formula; system; functional; remark; result
SiH3I adsorbed on Co/Si-terminated CoSi2(110); -; rev-vdW-DF2; this method missed its lab check; "ΔE_ads (negative for stable adsorption) -1.45 eV; reaction energy to form it from the gases SiH4, HI and H2 -2.10 eV"
adsorbed AlI3 on the aluminum-terminated (001) surface of θ-phase CuAl2 precovered by 6.8 iodine atoms per square nanometer; surface cell area 1.46 nm²; RPBE//rev-vdW-DF2; "the same calculation in rev-vdW-DF2 missed its lab check on clean surfaces; the surface itself rearranges"; ΔE_ads (negative for stable adsorption) 0.28 eV
HCOOH(ad) on a Rh(111) slab preloaded with 1.9 C5H4Et groups per nm²; surface cell area 1.57 nm²; rev-vdW-DF2; this method missed its lab check on clean surfaces; ΔE_ads (negative for stable adsorption) -0.64 eV
Ni(CO)4 adsorbed on a silicon-terminated NiSi2(111) slab precovered with 7.8 chlorine atoms per nm²; surface cell area 1.15 nm²; optB88-vdW//rev-vdW-DF2; the same calculation in rev-vdW-DF2 missed its lab check on clean surfaces; "ΔE_ads (negative for stable adsorption) -0.42 eV; E_ads − E_ads(clean surface), positive if weaker 0.07 eV"